Calculated properties

Q: What does r2SCAN+rVV10 give for EuTlPS₄ (Pnma, orthorhombic)?
A: The average partial charge on thallium by Bader partitioning is 0.66 e, the average partial charge on europium by Bader partitioning is 1.55 e, the average partial charge on phosphorus by Bader partitioning is 1.54 e and the average partial charge on sulfur by Bader partitioning is -0.94 e.

Q: What does r2SCAN give for sodium hydrazinidoborane (NaBN₂H₆) (P2₁/c, monoclinic)?
A: The average partial charge on sodium by Bader partitioning is 0.88 e, the average partial charge on boron by Bader partitioning is 1.95 e, the average partial charge on nitrogen by Bader partitioning is -0.94 e and the average partial charge on hydrogen by Bader partitioning is -0.16 e.

Task: estimate the r2SCAN result for Cr₄InMnSe₈ (F4̄3m, cubic).
Answer: average partial charge on manganese by Bader partitioning 1.14 e, average partial charge on indium by Bader partitioning 1.09 e, average partial charge on chromium by Bader partitioning 1.25 e and average partial charge on selenium by Bader partitioning -0.90 e

Task: estimate the r2SCAN result for Ag₂Ca₆N (P2₁/c, monoclinic).
Answer: average partial charge on calcium by Bader partitioning 1.24 e, average partial charge on silver by Bader partitioning -2.67 e and average partial charge on nitrogen by Bader partitioning -2.11 e

Q: What does r2SCAN give for Zn₂Ni₃Sb (P3̄m1, trigonal)?
A: The average partial charge on nickel by Bader partitioning is -0.23 e, the average partial charge on zinc by Bader partitioning is 0.30 e and the average partial charge on antimony by Bader partitioning is 0.09 e.

Task: estimate the r2SCAN result for MgLaCa (I4mm, tetragonal).
Answer: average partial charge on calcium by Bader partitioning 1.08 e, average partial charge on lanthanum by Bader partitioning 0.03 e and average partial charge on magnesium by Bader partitioning -1.11 e

Task: estimate the r2SCAN result for AlGaRh₂ (P4/mmm, tetragonal).
Answer: average partial charge on rhodium by Bader partitioning -1.37 e, average partial charge on gallium by Bader partitioning 0.65 e and average partial charge on aluminum by Bader partitioning 2.09 e

Task: estimate the r2SCAN result for BiPt₅Co (P4/mmm, tetragonal).
Answer: average partial charge on cobalt by Bader partitioning 0.82 e, average partial charge on platinum by Bader partitioning -0.32 e and average partial charge on bismuth by Bader partitioning 0.78 e

Task: estimate the r2SCAN result for Am3Si4 (Immm).
Answer: average partial charge on americium by Bader partitioning 1.05 e and average partial charge on silicon by Bader partitioning -0.78 e

Task: estimate the r2SCAN+rVV10 result for C₆H₁₄N₄O₈S₂ (Cc, monoclinic).
Answer: average partial charge on carbon by Bader partitioning 0.25 e, average partial charge on hydrogen by Bader partitioning 0.47 e, average partial charge on oxygen by Bader partitioning -1.41 e, average partial charge on nitrogen by Bader partitioning -1.22 e and average partial charge on sulfur by Bader partitioning 4.05 e

Q: What does r2SCAN give for Zn3Mo2O9 (P21/m)?
A: The average partial charge on zinc by Bader partitioning is 1.42 e, the average partial charge on molybdenum by Bader partitioning is 2.74 e and the average partial charge on oxygen by Bader partitioning is -1.08 e.

Task: estimate the r2SCAN result for Al₅CrLa (P4/mmm, tetragonal).
Answer: average partial charge on lanthanum by Bader partitioning 1.00 e, average partial charge on chromium by Bader partitioning -0.75 e and average partial charge on aluminum by Bader partitioning -0.05 e

Task: estimate the r2SCAN result for PdFrF₅ (Imma, orthorhombic).
Answer: average partial charge on francium by Bader partitioning 0.98 e, average partial charge on palladium by Bader partitioning 1.91 e and average partial charge on fluorine by Bader partitioning -0.58 e

Q: What does r2SCAN give for Nb3Al2C (P4132)?
A: The average partial charge on niobium by Bader partitioning is 0.75 e, the average partial charge on aluminum by Bader partitioning is -0.21 e and the average partial charge on carbon by Bader partitioning is -1.84 e.

Q: What does r2SCAN give for VNaSe₂F₂ (P2₁, monoclinic)?
A: The average partial charge on sodium by Bader partitioning is 0.90 e, the average partial charge on vanadium by Bader partitioning is 1.79 e, the average partial charge on selenium by Bader partitioning is -0.60 e and the average partial charge on fluorine by Bader partitioning is -0.74 e.

Q: What does r2SCAN give for MgPtAl3 (Pnma)?
A: The average partial charge on magnesium by Bader partitioning is 1.54 e, the average partial charge on platinum by Bader partitioning is -4.54 e and the average partial charge on aluminum by Bader partitioning is 1.00 e.

Q: What does r2SCAN give for ZnPd₆Zr (P4/mmm, tetragonal)?
A: The average partial charge on zirconium by Bader partitioning is 1.82 e, the average partial charge on palladium by Bader partitioning is -0.39 e and the average partial charge on zinc by Bader partitioning is 0.52 e.

Q: What does r2SCAN+rVV10 give for BeRbCl₃ (C2/m, monoclinic)?
A: The average partial charge on rubidium by Bader partitioning is 0.88 e, the average partial charge on beryllium by Bader partitioning is 1.72 e and the average partial charge on chlorine by Bader partitioning is -0.87 e.

Task: estimate the r2SCAN result for Y5Ir2Zn (I4/mcm).
Answer: average partial charge on yttrium by Bader partitioning 1.42 e, average partial charge on iridium by Bader partitioning -2.55 e and average partial charge on zinc by Bader partitioning -1.99 e

Task: estimate the r2SCAN result for ZnMg₂La₃ (P4/mmm, tetragonal).
Answer: average partial charge on lanthanum by Bader partitioning 0.80 e, average partial charge on magnesium by Bader partitioning -0.55 e and average partial charge on zinc by Bader partitioning -1.31 e

Task: estimate the r2SCAN result for Mg3Pd7 (C2/m).
Answer: average partial charge on magnesium by Bader partitioning 1.60 e and average partial charge on palladium by Bader partitioning -0.69 e

Task: estimate the r2SCAN result for V4MoCr3 (Pmmm).
Answer: average partial charge on vanadium by Bader partitioning 0.50 e, average partial charge on molybdenum by Bader partitioning -0.85 e and average partial charge on chromium by Bader partitioning -0.39 e

Q: What does r2SCAN give for CuPt (P6̄m2, hexagonal)?
A: The average partial charge on platinum by Bader partitioning is -0.33 e and the average partial charge on copper by Bader partitioning is 0.33 e.

Q: What does r2SCAN+rVV10 give for RbLu5Te8 (C2/m)?
A: The average partial charge on rubidium by Bader partitioning is 0.85 e, the average partial charge on lutetium by Bader partitioning is 1.80 e and the average partial charge on tellurium by Bader partitioning is -1.23 e.

Task: estimate the r2SCAN+U result for NaNi2Mo2O10H3 (C2/m).
Answer: average partial charge on sodium by Bader partitioning 0.90 e, average partial charge on nickel by Bader partitioning 1.39 e, average partial charge on molybdenum by Bader partitioning 2.76 e, average partial charge on oxygen by Bader partitioning -1.11 e and average partial charge on hydrogen by Bader partitioning 0.64 e

Task: estimate the r2SCAN result for Ru₃FeHf₄ (Pmmm, orthorhombic).
Answer: average partial charge on hafnium by Bader partitioning 1.51 e, average partial charge on iron by Bader partitioning -1.12 e and average partial charge on ruthenium by Bader partitioning -1.64 e

Task: estimate the r2SCAN result for Ga₁₆Ni₇Ti₆ (Fm3̄m, cubic).
Answer: average partial charge on titanium by Bader partitioning 1.28 e, average partial charge on nickel by Bader partitioning -0.63 e and average partial charge on gallium by Bader partitioning -0.20 e

Task: estimate the r2SCAN result for SnZnP₂O₇ (P1̄, triclinic).
Answer: average partial charge on zinc by Bader partitioning 1.42 e, average partial charge on tin by Bader partitioning 1.54 e, average partial charge on phosphorus by Bader partitioning 3.88 e and average partial charge on oxygen by Bader partitioning -1.53 e

Q: What does r2SCAN+rVV10 give for Ba₆As₂P (P2₁/c, monoclinic)?
A: The average partial charge on barium by Bader partitioning is 0.97 e, the average partial charge on arsenic by Bader partitioning is -1.94 e and the average partial charge on phosphorus by Bader partitioning is -1.91 e.

Task: estimate the r2SCAN result for hexagonal alpha-aluminium sulphide.
Answer: average partial charge on aluminum by Bader partitioning 2.35 e and average partial charge on sulfur by Bader partitioning -1.57 e

Q: What does r2SCAN+U give for MoBaOF₄ (Pbcm, orthorhombic)?
A: The average partial charge on barium by Bader partitioning is 1.76 e, the average partial charge on molybdenum by Bader partitioning is 2.48 e, the average partial charge on oxygen by Bader partitioning is -1.15 e and the average partial charge on fluorine by Bader partitioning is -0.77 e.

Q: What does r2SCAN+rVV10 give for GdHCl2 (P63/mmc)?
A: The average partial charge on gadolinium by Bader partitioning is 1.99 e, the average partial charge on hydrogen by Bader partitioning is -0.59 e and the average partial charge on chlorine by Bader partitioning is -0.70 e.